First-principles data

| crystal | space group | method | sizes of spin moments (with spin-orbit coupling, Mn) [μB] | net spin moment (with spin-orbit coupling) [μB per formula unit] |
|---|---|---|---|---|
| Tl3MnHf2Se6 | C2/m | r2SCAN+rVV10 | 4.34 | 4.87 |